Simulation summary

Formula & Symmetry & Case & Method & Remark & ΔEf [eV atom⁻¹] \\
\hline
Al3 Pt1 Ti2 & Cmmm, No. 65 & - & r2SCAN+SOC & doubtful: it includes the strain energy of another functional's geometry & -0.72 \\
Ga1 Sn1 Te1 & R-3m, No. 166 & freestanding sheet, 1 layer thick & LDA & - & -0.10 \\
Mn2 S4 Ti1 & C2/m, No. 12 & - & PBEsol & - & -0.94 \\
Cs1 O4 Os1 Rb1 & I-4, No. 82 & - & LDA & doubtful: it includes the strain energy of another functional's geometry & -1.55 \\
NiCu4 & I4/mmm & - & r2SCAN & - & 0.02 \\
Ta5Se2 & I4/mmm & sheet, 1 layer & LDA & doubtful: it includes the strain energy of another functional's geometry & -0.32 \\
Co1 Ni2 Pt1 & I-4m2, No. 119 & - & r2SCAN & - & -0.09 \\
Po1 Y1 & Fm-3m, No. 225 & - & PBEsol & - & -0.99 \\
Mo2 Ta1 Ti1 & Cmcm, No. 63 & - & r2SCAN+SOC & doubtful: it includes the strain energy of another functional's geometry & -0.10 \\
Cd1 Mg1 S1 Se3 Zn2 & Cm, No. 8 & - & r2SCAN & doubtful: it includes the strain energy of another functional's geometry & -0.99 \\
HfPo & P63/mmc & - & r2SCAN & - & -0.17 \\
Al8 Ir1 Pt4 Rh1 & P2/m, No. 10 & - & PBEsol & - & -1.00 \\
Au8 Bi1 In4 Sb3 & Fmm2, No. 42 & - & r2SCAN & - & -0.15 \\
Ag1 Al8 Au6 Cu1 La4 & I-42m, No. 121 & - & PBEsol & - & -0.70 \\
Al1 N1 Zr3 & Cmcm, No. 63 & - & r2SCAN & - & -1.12 \\
Cd4 S1 Te4 Zn1 & R3m, No. 160 & - & PET-OMAD-S (machine-learned potential) & - & -0.40 \\
Cu1 Sn2 & Pnma, No. 62 & - & SG4 & doubtful: it includes the strain energy of another functional's geometry & -0.08 \\
TaGe & P213 & - & r2SCAN & - & -0.31 \\
Ge2 Nb2 Ta1 & P4/mbm, No. 127 & - & MS0 & doubtful: it includes the strain energy of another functional's geometry & -0.48 \\
Sn3 Ti12 Zn1 & Im-3m, No. 229 & - & SG4 & - & -0.30 \\
Fe1 Ge2 Ru1 Sr1 & I-4m2, No. 119 & - & PBEsol & - & -0.39 \\
CeY3Rh4P4 & C2 & - & PET-OMat-S (machine-learned potential) & - & -1.27 \\
Hf4 N5 Ti1 & I4/m, No. 87 & - & r2SCAN+SOC & doubtful: it includes the strain energy of another functional's geometry & -1.88 \\
CoV2S4 & C2/m & - & HSE06 & - & -0.91 \\